{"formula": "hydrogen-terminated Si(111) surface with one H atom bonded to each topmost Si", "case": "reaction Si-H* + SiH(NMe2)3 → Si-SiH(NMe2)2* + HNMe2 (ligand exchange on a hydrogen-ended surface), periodic cell with a 1.15 nm² cross section", "xc": "rev-vdW-DF2//r2SCAN+rVV10", "remark": "not checked against measurements", "E_ads before reaction (negative = bound) [eV]": -0.54, "energy of reaction ΔEr (reactants and products both separated) [eV]": 0.17, "reaction energy from isolated reactants to adsorbed products (before desorption) [eV]": -0.25, "desorption energy of the gas-phase product [eV]": 0.42}
{"formula": "gas-phase dissociative ionization e⁻ + La(SiMe3)Cl2 → La(SiMe3)Cl + Cl⁺ + 2 e⁻", "xc": "CCSD(T)//ωB97X-D3(BJ)", "remark": "not checked against measurements", "Eth (thermochemical, 0 K) [eV]": 18.39}
{"formula": "silicon nitride wet-etch step in which water, aided by H₃PO₄, cleaves the Si-N bond of the model cluster SiF₃-NHSiF₃ in aqueous solution", "case": "3 extra explicit H2O, [etchant] = 1 M, associative pathway", "xc": "LC-ωPBE-D3(BJ)/SMD//B3LYP-D4", "remark": "this method missed its lab check; the change with temperature is unreliable; ωB97M-V's Si-N barriers are far below those from measured etch rates", "log10 k (Eyring, per bond, k in s⁻¹, 80 °C, 1 M etchant)": 6.3, "log10 k (Eyring, per bond, k in s⁻¹, 160 °C, 1 M etchant)": 5.9}
{"formula": "hydroxylated (1̄11) face of monoclinic-phase ZrO₂ bearing 4.5 bridging OH groups per square nanometer", "case": "C atom (bonded to 3 H and Al; C-Al 1.99 Å) of intact adsorbed AlMe2Cl, coverage 0.75 × 10¹⁴ cm⁻²", "xc": "r2SCAN ΔSCF on r2SCAN+rVV10 geometries", "remark": "its lab check passed, but had no case like this; partly dissociated, with a bond stretched by over 18%; a bond of the surface opens", "C 1s core ionization energy (relative to the vacuum level of the surface with no adsorbate, calibrated using one experimental peak) [eV]": 288.02}
{"formula": "SiO₂(101) (α-cristobalite, 4.9 single silanols/nm²)", "case": "band of the O-H stretch of hydrogen-bonded OH bonded to Si (one mode per cell) at the reacting site after the step O-Mo(NMe2)3* → O-MoH(NMe2)2* + MeN=CH2 (earlier: Mo(NMe2)4 binds at O-H and loses NMe2 as HNMe2), lateral cell size 1.6 nm²", "xc": "PBEsol", "remark": "such values missed their lab check in r2SCAN+rVV10; the product may have lower forms", "harmonic frequency ω [cm⁻¹]": 3251}
{"formula": "tetragonal Al3 Ru2", "sg": "I4/mmm, no. 139", "case": "freestanding (101) thin film (t = 0.36 nm), 6-layer slab, Al-terminated on both sides, outermost Al–Al interlayer spacing 0.58 Å before relaxation, transport along [010] at 300 K", "xc": "PBEsol on rescaled r2SCAN geometries", "remark": "not checked against measurements; partly reconstructed from the ideal cut", "ballistic conductance per unit width at E − EF = -0.2 eV [G₀/nm]": 3.53, "ballistic conductance per unit width at E − EF = -0.1 eV [G₀/nm]": 3.34, "ballistic conductance per unit width at E − EF = +0.1 eV [G₀/nm]": 2.75, "ballistic conductance per unit width at E − EF = +0.2 eV [G₀/nm]": 2.64}
{"formula": "the gas-phase protolysis Ru(EtCp)(dmpd) + HI → Ru(dmpd)I + EtCpH", "case": "EtCpH: 1-ethylcyclopentadiene, dmpd: 2,4-dimethylpentadienyl", "xc": "PW6B95-D3(BJ)//ωB97X-D3(BJ)", "remark": "the same calculation in ωB97M-V missed its lab check on activation energies; a structure keeps a stray imaginary mode; a lower saddle may exist", "enthalpy barrier at 298 K with respect to the free reactants on the singlet potential energy surface [kJ mol⁻¹]": 147.2}
{"formula": "AlN(10-10), with one NH2 on each top Al and one H on each top N", "case": "surface N atom (bonded to 2 H and Al, and to Mo of the adsorbate; donating an H bond to N; level with the adsorbate-free surface's top heavy atom) beside intact adsorbed MoO2Cl2, coverage 1.08 per nm²", "xc": "HSE06 ΔSCF on r2SCAN+rVV10 geometries", "remark": "its lab check passed, but had no case like this", "N 1s core ionization energy (relative to the vacuum level of the surface with no adsorbate, calibrated using one experimental peak) [eV]": 402.73, "N 1s chemical shift referenced to the substrate's own N 1s line [eV]": 1.79}
{"formula": "Si2H6 adsorbed on Si-terminated C54-TiSi2(111) precovered with 3.9 (Cp) per nm²", "case": "1.82 nm² cell", "xc": "RPBE//rev-vdW-DF2", "remark": "the same calculation in rev-vdW-DF2 missed its lab check on clean surfaces; an adsorbed state may be short-lived; the layer has a lower arrangement that the search missed; the clean surface's cell may differ in width; it binds differently on the clean surface", "ΔE_ads relative to the clean surface (positive = weaker adsorption) [eV]": 0.04}
{"formula": "cubic Mo3 Si1", "sg": "Pm3̄n, no. 223", "case": "helium interstitial, at 1 bar He, assuming no compound formation", "xc": "PBEsol on rescaled r2SCAN geometries", "remark": "not checked against measurements", "common logarithm of the equilibrium He-to-host atom ratio in solid solution at 100 °C": -79.6, "common logarithm of the equilibrium He-to-host atom ratio in solid solution at 400 °C": -46.9, "common logarithm of the equilibrium He-to-host atom ratio in solid solution at 800 °C": -31.7}
{"formula": "Pca2₁ HfO₂ with an uncompensated oxygen-vacancy concentration of 3.12% of the O sublattice", "case": "(001) film, +2% biaxial strain, Hf₃₂O₆₂ supercell, uniform switching with polar and spacer layers exchanging roles", "xc": "r2SCAN+rVV10", "remark": "not checked against measurements; the path passes a structure below both polar states", "ferroelectric switching barrier [meV per formula unit]": 36.4}
{"formula": "protolysis reaction ZrF₄(g) + (CH₃)₃CNH₂(g) → Zr((CH₃)₃CNH)F₃(g) + HF(g)", "xc": "ωB97M-V//ωB97X-D3(BJ)", "remark": "this method missed its lab check on transition metals' reaction enthalpies", "ΔH of reaction at 298 K [kJ mol⁻¹]": 97.7, "ΔG_rxn (100 °C, 1 bar) [kJ mol⁻¹]": 104.0, "ΔG_rxn (200 °C, 1 bar) [kJ mol⁻¹]": 106.3, "ΔG_rxn (300 °C, 1 bar) [kJ mol⁻¹]": 108.6, "ΔG_rxn (400 °C, 1 bar) [kJ mol⁻¹]": 110.8}
{"formula": "fluorinated monoclinic ZrO₂(1̄11) surface at a F coverage of 18.0 nm⁻²", "case": "reaction Zr(HCOO)3* + F* + HCOOH(g) → Zr(HCOO)4* + HF(g) at a top Zr atom (originally bonded to 6 F; already out on the surface, 6.4 Å from its lattice site), 1.33 nm² cell of a rebuilt version of the surface", "xc": "HSE06-D3(BJ)//r2SCAN+rVV10", "remark": "not checked against measurements; includes a rearrangement of the surface; the last uptake includes an O atom's return to its site; the surface has many rebuilt forms, and lower ones may exist; the surface is metastable, as it has a lower form", "energy of reaction for ligand uptake [eV]": -0.26}
{"formula": "β-Ga₂O₃", "sg": "C2/m, no. 12", "case": "phosphorus-on-oxygen substitution, 4-fold Ga-coordinated O site, mean distance 2.01 Å, total magnetic moment 1 μB for q = +4 and 0 μB for q = +3", "xc": "HISS", "remark": "it has rearranged away from the named sites; one charge is never the lowest (negative U); the same atoms are lower as another defect; an unsure charge correction; one vibration describes it poorly; such barriers missed their lab check, and real ones can be far lower", "electron capture barrier Eb (classical, CCD, initial charge state q = +4) [eV]": 0.71, "activation barrier for capture of an electron at charge +4, Marcus model [eV]": 0.34}
{"formula": "fluorinated monoclinic HfO₂(1̄11) surface at a F coverage of 18.3 nm⁻²", "case": "ligand transfer F* + AlCl2(CH3) → Cl* + AlFCl(CH3), which hands Cl to a top Hf atom (originally bonded to 5 F and 3 O), lateral cell area of 1.31 nm²", "xc": "RPBE//r2SCAN+rVV10", "remark": "not checked against measurements; the starting site has a lower form; the surface is metastable, as it has a lower form", "energy of the most strongly bound state found relative to the separated reactants [eV]": -0.02}
{"formula": "gaseous BaO", "case": "name: barium monoxide", "xc": "G0W0@ωB97X-D3(BJ)//ωB97X-D3(BJ)", "binding energy of the occupied level numbered 1 from the HOMO, degenerate sets counted once [eV]": 5.8}